amorphous gallium-zinc oxide (1:1 Ga:Zn), Ga atom (bonded to 4 O; 3.00 Å from the defect) (the lower in coupling of 2 such) at interstitial H (charge -1; as a hydroxyl; nearest metals Zn at 2.2 Å, Zn at 2.4 Å, Ga at 2.5 Å, Ga at 3.0 Å and Ga at 3.0 Å)
functional: HSE06 on r²SCAN geometries
remark: such values missed their lab check; a learned potential made the glass; metals trap two of the electrons; includes a lasting rearrangement of the glass
⁷¹Ga quadrupolar coupling constant C_Q: 14.6 MHz

amorphous HfO2 film on amorphous SiO2, added F atom (bonded to 2 Hf at 2.13 to 2.17 Å with an angle of 101°; 1.2 Å into the amorphous HfO2 from the interface) at an O vacancy with added F (charge +1; 1.2 Å into the amorphous HfO2 from the interface) in a stack
functional: HSE06 hybrid DFT
remark: one small model of the interface; includes a wider rearrangement of the stack
fluorine partial atomic charge (IAO scheme, ground state): -0.51 e

ordered Ga0.75Al0.25P in P-43m, cubic, Ta at the Ga position (Ta_Ga), chemically ordered alloy
functional: G₀W₀@r²SCAN + r²SCAN relaxation energies
remark: spin-orbit coupling matters here, and is left out; less sure for a partly filled d or f shell; not converged with the cell's size; not checked against measurements
(2+/+) CTL above the VBM: 0.62 eV

Zn in place of one Ni atom 1.7 Å below the ferromagnetic Ni(100) surface
functional: rev-vdW-DF2
remark: this method missed its lab check on pure metals
E_sub (Zn from Zn(s), Ni to FM Ni(s)): -0.37 eV
segregation energy relative to the equivalent site 5.2 Å below the surface (negative if this site is favored): 0.08 eV

ZnO (zinc oxide), vacant Zn site complexed with S at the O position (Va_Zn–S_O), charge 0, Cs symmetry, local vibrational mode: the 4th highest of 4 found about its light atoms, in a phonon gap
functional: r2SCAN meta-GGA
mode kinetic energy fraction on the defect S: 0.46
fraction of the mode's kinetic energy on a Zn atom 2.35 Å from the defect's S atom (larger fraction of 2 such atoms): 0.08
lesser of the fractional contributions to the mode kinetic energy from the 2 Zn neighbours 2.35 Å away from the S of the defect: 0.07
fraction of the mode's kinetic energy on one O atom 1.75 Å from the defect S atom: 0.05
vibration angle of the defect's S atom with respect to the c-axis: 61 °

O-transfer step from adsorbed OOH to the Pt(111) surface, OOH* → OH* + O*
functional: harmonic transition-state theory on rev-vdW-DF2
remark: this method missed its lab check on barriers; no saddle was found on the path
log10 k_fwd (s⁻¹) at 200 °C: 13.0
log10 k_fwd (s⁻¹) at 300 °C: 13.1
log10 k_fwd (s⁻¹) at 400 °C: 13.1
log10 of the site-normalized backward rate constant in s⁻¹ at unit coverages, 300 °C: -2.4

alpha-Al2O3, Fe interstitial defect (Fe_i), total magnetization (μB): 3 for q = +1, 2 for q = 0
functional: r2SCAN meta-GGA
remark: such barriers missed their lab check, and real ones can be far lower
non-radiative electron-capture barrier by Marcus theory, starting from charge state +1: 0.02 eV

IrSi (iridium silicide) in Pnma, orthorhombic, vacancy-mediated migration of Zn, at a Si lattice site with a paired Si vacancy, cell axes ordered b < a < c
functional: RPBE on r²SCAN geometries
remark: the same calculation in r2SCAN missed its lab check
diffusion activation energy at constant vacancy concentration: 0.71 eV

fourth intermediate in the aqueous cleavage of the Si-Si bond of SiHF2-SiH3 (a cluster model of silicon) by NH2O⁻, 3 further explicit waters, etchant at 1 mol/L, associative path; at this point: with the bond broken and a new group on the center
functional: ωB97M-V/SMD//B3LYP-D4
charge of the central Si in Knizia's intrinsic atomic orbital scheme: 1.72 e
leaving-silicon IAO charge: -0.29 e

Zn interstitial near the amorphous Al2O3/amorphous InGaZn4O7 interface, 6.9 Å into the amorphous InGaZn4O7 from interface 2, bonded to 4 O at charge +2
functional: r2SCAN meta-GGA
remark: one site in one model; shallow levels aren't counted; includes a wider rearrangement of the stack; the defect moves or rebonds away from this site
stable charge state q for any E_F in the a-InGaZn4O7 gap: 2 e

4H-CSi in P6_3mc, hexagonal, Sc at the Si position complexed with Cl at the C position (Sc_Si–Cl_C), 4H polytype, charge +2, on the C site with 4 Si at 1.89 Å and the Si site with 4 C at 1.88 to 1.89 Å, atom: Cl with 3 Si at 2.28 Å and 1 Sc at 2.49 Å, part of the defect
functional: r²SCAN ΔSCF
remark: such values missed their lab check, which had only other elements
Cl 2p core-level shift with respect to Cl_C in the +3 charge state: -0.41 eV
Cl 2p BE shift due to initial-state effects, relative to the Cl-on-C defect at q = +3: -0.50 eV
final-state screening term in ΔE_B(Cl 2p) relative to Cl_C(q = +3): 0.09 eV

HF-induced splitting of In(OH)2(H2O)-PH2 (InP model cluster) at its In–P bond under aqueous conditions, 6 extra explicit H2O, [etchant] = 1 M, incoming ligand coordinates to the metal first
functional: r²SCAN-D4/SMD//B3LYP-D4
remark: this method missed its lab check; the metal has fewer neighbors than in many solids, so may react far more easily than its film; the metal may hold too few waters; ωB97M-V's barriers on metals are below measured ones
largest free energy barrier at 25 °C measured from the reactants or any preceding on- or off-pathway minimum: 77.3 kJ mol⁻¹
log10 of the Eyring rate constant per bond (s⁻¹) at 25 °C and 1 M etchant: -0.8

cubic Y2O3 in Ia-3, Zr on Y's site, on the Y site with 6 O neighbours at a mean 2.28 Å, net spin 1 μB at charge 0 and 0 μB at charge -1, in a metastable form at charge 0
functional: DD-r²SCAN
remark: such barriers missed their lab check, and real ones can be far lower
classical electron capture barrier at charge 0 from the configuration coordinate diagram: 0.03 eV
non-radiative electron-capture barrier by Marcus theory, starting from charge state 0: 0.03 eV

V_O+F near the interface of Al2O3 and Ga-terminated GaAs(001), 0.1 Å into the amorphous Al2O3 from interface 1, the upper cation-terminated (001) face of GaAs against Al2O3
functional: HSE06 hybrid DFT
remark: one site in one model; includes a wider rearrangement of the stack; a lower structure may be missing; not checked against measurements
F BE w.r.t. isolated atom (Fermi level at GaAs VB maximum, positive = bound): 3.68 eV
energy released on binding a free F atom with the Fermi level in the middle of the GaAs band gap: 4.31 eV
fluorine binding energy referenced to the isolated atom in the n-type limit (Fermi energy at the CBM of GaAs, positive if favorable): 5.11 eV

TiC in Fm-3m, dissolved K, rich limits set by the pure elements or spontaneous vacancies, ignoring other compounds
functional: RPBE on r²SCAN geometries
remark: the same calculation in r2SCAN missed its lab check; this route is in doubt
activation energy for Ti-vacancy-mediated diffusion at equilibrium under Ti-rich conditions, referenced to the most stable site: 4.64 eV
equilibrium activation energy Q for diffusion via Ti vacancies in the C-rich limit, measured from its lowest-energy site: 4.14 eV

amorphous In-Ga-Zn-O (In:Ga:Zn = 5:1:3), O atom (bonded to 2 In, 1 Ga and 1 Zn; 2.46 Å from the defect) at an O vacancy with one H 3.0 Å away (charge -1; as H on metal; the missing O was bonded to 1 Ga and 2 Zn; the metals nearest to the vacant site are Ga at 1.6 Å, Zn at 1.7 Å, Zn at 2.0 Å, Zn at 3.0 Å and Zn at 3.2 Å)
functional: r2SCAN meta-GGA
remark: such values missed their lab check; a learned potential made the glass; it may ionize in a larger cell; metals trap two of the electrons, and in HSE06 such forms are almost never as stable as charge +1; the sign means little, as η is near 1
¹⁷O QCC (C_Q): -2.41 MHz
quadrupole asymmetry parameter η: 0.97

SnS-type SnGeSeTe monolayer with an upper Ge–Te sublayer and a lower Sn–Se sublayer, concerted switching of the whole cell at fixed lattice vectors, s the path length through all atomic coordinates
functional: r²SCAN+rVV10
remark: not checked against measurements
polar displacement of the metal atoms along the armchair direction at s = 0.09 Å: 0.31 Å
polar displacement of the metal atoms along the armchair direction at s = 0.18 Å: 0.25 Å
polar displacement of the metal atoms along the armchair direction at s = 0.29 Å: 0.18 Å
polar displacement of the metal atoms along the armchair direction at s = 0.36 Å: 0.11 Å
polar displacement of the metal atoms along the armchair direction at s = 0.48 Å: 0.00 Å

reaction 2 MoH2Cp2(g) + (CH3)3CNH2(g) → Mo2N(s) + 61/14 CpH(g) + 31/14 CH4(g)
functional: RPBE//rev-vdW-DF2
remark: this method missed its lab check, putting depositions too far uphill
electronic energy of reaction: -0.88 eV
ΔG at 200 °C with each gas at 1 bar: -3.72 eV
ΔG at 300 °C with each gas at 1 bar: -4.30 eV
ΔG at 400 °C with each gas at 1 bar: -4.85 eV

AlN(10-10) surface with each top-layer Al capped by one NH2 and each top-layer N by one H, band of the symmetric N-C stretch of CH3 bonded to N (3 modes per cell) at the reacting site after the step N-H* + Hf(NMe2)4 → N-Hf(NMe2)3* + HNMe2, slab model with a cell area of 0.9 nm²
functional: GGA-PBEsol
remark: not checked against measurements; the product may have lower forms
I_IR per cell (E ⊥ surface): 19 km/mol

crystalline InGaZnO4 (R3m) at a substitutional I doping level of 3.1×10²¹/cm³ (O-site fraction 6.25%), Ga, Zn in separate layers, ordered array of neutral dopants, site adjacent to 1 Ga and 3 Zn atoms, undoped-host r2SCAN cell, SOC off
functional: TASK on r²SCAN geometries
remark: not checked against measurements; the structure may be peculiar to so small a cell; its carriers are neither clearly free nor bound; the valence band edge is ill-defined
shift caused by doping in the lowest of the levels split from the top of the valence band: -0.564 eV
spectral weight of the lowest VBM-derived level: 21 %
valence band edge shift due to doping (second split component from the bottom): 0.058 eV
spectral weight w of the second-lowest-lying state split from the VB edge: 37 %

a single Cr adatom at an A step (with a square microfacet) of Co(0001)
functional: transition-state theory on r²SCAN+rVV10 with RPBE's prefactor
remark: this method missed its lab check on barriers; functionals disagree on its spin
adatom jump rate per path on the terrace at 25 °C: 5.2e+10 s⁻¹

adsorbate-free monoclinic HfO2(-111), one impact of a neutral 50 eV Kr atom, normal incidence, impact parameters 0.80 Å to O (1.2 Å deep) and 1.59 Å to Hf (1.2 Å deep), slab at 0 K, depth measured from the topmost host atom, positive inward
functional: r²SCAN molecular dynamics
remark: one trajectory, not a mean
ΔE_pot(t = 534.1 fs): 16.27 eV

amorphous indium-gallium oxide (1:5 In:Ga), O atom (bonded to 1 In and 2 Ga; 3.24 Å from the defect) at interstitial H (charge +1; as a hydroxyl; nearest metals Ga at 2.3 Å, Ga at 2.5 Å, In at 2.8 Å, Ga at 2.8 Å and In at 3.3 Å)
functional: LAK on r²SCAN geometries
remark: such values missed their lab check; a learned potential made the glass; includes a lasting rearrangement of the glass
¹⁷O QCC (C_Q): 2.81 MHz

second transition state in the aqueous cleavage of the Si-O bond of Si(NH2)3-OSiH3 (a cluster model of silicon oxynitride) by H3PO4 with H3O⁺, 3 further explicit waters, etchant at 1 mol/L, its parts already together, associative path; at this point: 2 H transfers
functional: B3LYP-D4/C-PCM
length of the Si–O bond to the leaving group: 1.627 Å
magnitude of the imaginary frequency ν‡: 424 cm^-1

hydroxylated (101) surface of α-cristobalite SiO2, 4.9 OH nm⁻², all single silanols, reaction O-WF5* + N2H4 → O-WF4(NHNH2)* + HF (co-reactant's ligand exchange; following O-H* + WF6 → O-WF5* + HF; the grafted W is bonded to one O of the surface), 1.63 nm² simulation cell
functional: RPBE//r²SCAN+rVV10
remark: r2SCAN+rVV10 missed its lab check on barriers; a higher saddle may lie on the way; a lower path may exist; the path ends above the lowest product, and the step's own rise may be far lower
overall kinetic barrier for reaction and desorption (largest cumulative climb between any state and a later one): 2.09 eV

clean Si0.5Ge0.5(001) (2 × 1), band of the wag of SiH2 bonded to C and Si (mixed with the Si-C stretch of CH3 bonded to Si; rock of CH3 bonded to Si; one mode per cell) at the reacting site after the step SiH3CH3(g) → SiH2CH3* + H* (at the two atoms of one dimer (bare Si and bare Si)), slab model with a cell area of 2.5 nm²
functional: r²SCAN+rVV10
remark: the product may have lower forms
harmonic frequency: 686 cm^-1
harmonic band position after H → D exchange: 509 cm^-1

an extra Rh atom in amorphous ZrO2, charge +3, Fermi level at mid-gap, mean over cells' lowest sites
functional: HSE06 on r²SCAN geometries
remark: not checked against measurements; a learned potential made the glass
incorporation energy relative to an isolated Rh atom: -3.51 eV

Sc-doped GaP (F-43m, 7.7×10²⁰ cm⁻³, 3.12% of Ga sites substituted), periodic dopants in the neutral charge state, lattice vectors of the r2SCAN-relaxed undoped host, spin-orbit effects omitted
functional: r2SCAN meta-GGA
remark: the same calculation in HSE06 missed its lab check
calculated dopant-induced band-gap change ΔE_g between host-derived band edges: -0.062 eV

the reaction Si3H8* → SiH3SiHSiH3* + H* on Si-terminated NbSi2(10-12) precovered with 7.8 CH3 per nm², 1.53 nm² cell
functional: r²SCAN+rVV10//rev-vdW-DF2
remark: the same calculation in rev-vdW-DF2 missed its lab check on clean surfaces' barriers; the surface itself rearranges; the layer rearranges into a higher form than its reference, and a lower one may exist; an adsorbed state may be short-lived; the barrier may be too high, as the path starts above the reactants' lowest state; may include a further rebuilding of the surface
E_a,rev (from separately adsorbed products): 1.08 eV

bilayer of GaSe-type GaInSe2 (Se-In-Ga-Se from the bottom) on GaSe-type GaInSe2 (Se-Ga-In-Se from the bottom) sliding from AbbA BccB to AbbA CaaC stacking, stacking order: bottom → top, anions: uppercase
functional: rev-vdW-DF2
remark: the same calculation in r2SCAN+rVV10 missed its lab check; sensitive to the choice of valence shells
Frenkel–Kontorova width of a shear-type domain wall: 3.85 nm

CuAu-I ordered InGaAs2 in P-4m2, S on As's site next to a vacancy of In, an ordered alloy, in its lowest form at each charge
functional: r2SCAN meta-GGA
remark: one charge would lose its carrier to a band; not checked against measurements
(-/2-) CTL above the VBM: 0.33 eV
pressure derivative of the (-1/-2) level position above the valence-band maximum: 4 meV/GPa
shift per unit pressure of the (-1/-2) trap depth measured from the conduction band edge, E_C − E_T: 92 meV/GPa

Ir in Fm-3m, interstitial Ar, under 1 bar of Ar, if no compound forms
functional: RPBE on rescaled r²SCAN geometries
remark: not checked against measurements; the small cell strains the interstitial, raising its energy
log₁₀ solubility of Ar (Ar/host atomic ratio) at 100 °C: -218.1
log₁₀ solubility of Ar (Ar/host atomic ratio) at 400 °C: -124.1
log₁₀ solubility of Ar (Ar/host atomic ratio) at 800 °C: -80.5